K-Na-Hg compound K3Na4Hg4 (Immm)
functional: DFT-r2SCAN
formation energy per atom: -0.2 eV atom⁻¹